Simulation summary

3C-SiC, interstitial P atom (P_i), charge +1, no free-carrier scattering, 1e20 defects/cm³ by r2SCAN + T-matrix and Boltzmann transport (remark: this method missed its lab check on dopants that give free carriers; the defect's scattering is probably a little low; may not be converged in the phonon mesh) -> lattice thermal conductivity κL at 200 K 257 W/(m·K), lattice thermal conductivity κL at 400 K 148 W/(m·K), lattice thermal conductivity κL at 600 K 108 W/(m·K)
cubic AlP, interstitial Mg atom (Mg_i), charge +2, no free-carrier scattering, 1e20 defects/cm³ by PBEsol (partly with r2SCAN force constants) + T-matrix and Boltzmann transport (remark: the same calculation in r2SCAN missed its lab check on dopants that give free carriers; the defect's scattering is probably a little low) -> lattice thermal conductivity κL at 200 K 83.6 W/(m·K), lattice thermal conductivity κL at 400 K 40.6 W/(m·K), lattice thermal conductivity κL at 600 K 27.1 W/(m·K)